Co_2 cluster on monolayer WSe<sub>2</sub>, energetically best arrangement flat on the substrate / r2SCAN+rVV10 (remark: an atom lies within the surface; the flat form isn't level) / shortest Co-Co distance within the cluster: 2.39 Å / shortest distance to a surface W atom: 2.23 Å / net Bader charge on the cluster: 0.28 e / net Hirshfeld spin moment on the cluster: 2.0 μB / adhesion energy against the free cluster frozen in this shape (positive if bound): 2.49 eV
supported Co_6 cluster on bare c-TaN(100) with a distorted substrate, energetically best arrangement flat on the substrate / DFT-PBEsol (remark: a soft, vacancy-free slab, unlike the real crystal; the flat form isn't level) / shortest Co-Co distance within the cluster: 2.23 Å / shortest distance to a surface N atom: 1.80 Å / net Bader charge on the cluster: -0.78 e / net Hirshfeld spin moment on the cluster: 5.4 μB / adhesion energy against the free cluster frozen in this shape (positive if bound): 12.18 eV
a 2-atom Co cluster on TiN(111), with a full layer of NH in the places of the next N, lowest heaped or upright form / r2SCAN+rVV10 (remark: an idealized termination) / shortest Co-Co distance within the cluster: 2.23 Å / shortest distance to a surface N atom: 1.94 Å / net Bader charge on the cluster: 0.37 e / net Hirshfeld spin moment on the cluster: 4.3 μB / adhesion energy against the free cluster frozen in this shape (positive if bound): 2.99 eV
a 2-atom Co cluster on α-cristobalite SiO2(101) with 4.9 F per nm², lowest heaped or upright form / r2SCAN+rVV10 / shortest Co-Co distance within the cluster: 2.16 Å / shortest distance to a surface O atom: 2.20 Å / net Bader charge on the cluster: 0.11 e / net Hirshfeld spin moment on the cluster: 4.0 μB / adhesion energy against the free cluster frozen in this shape (positive if bound): 0.55 eV